DFT results

At the DFT-LDA level, Au incorporated on the Ni sublattice (Au_{Ni}) in ScNiSn (F-43m, no. 216) (sublattice concentration 1/8) shows a density of states within about 0.4 eV of the Fermi level of 0.881 states/eV per atom.
According to SOGGA11, orthorhombic Cu2GeSe3 (Imm2) has a density of states within about 0.4 eV of the Fermi level of 0.203 states/eV per atom.
According to r2SCAN meta-GGA, a neutral Te-on-Se antisite defect (Te_{Se}) (next to 6 Sb) in ScSbSeTe2 (C2/m, no. 12) (30-atom supercell) has a density of states within about 0.4 eV of the Fermi level of 0.188 states/eV per atom.
At the optB88-vdW level, Sb substituting for Nb in C15 NbCr2 (Fd-3m) (1 in 8) shows a density of states within about 0.4 eV of the Fermi level of 1.071 states/eV per atom.